Crystal; System; Theory; Remark; Ti 2p3/2 BE (vs. E_F, one-point calibration to experiment) [eV]
clean TiN(100); "surface Ti atom (bonded to 5 N, and to C of the adsorbate; level with the adsorbate-free surface's top heavy atom; one of 2 alike) beside reacted NiCp2 (split into C5H5Ni (on N) and C5H5 (on Ti)), surface coverage 0.86 nm⁻²"; r2SCAN ΔSCF on r2SCAN+rVV10 geometries; "its lab check passed, but had no case like this; its calibration, in a metal, may not carry over; other products may be lower"; 454.95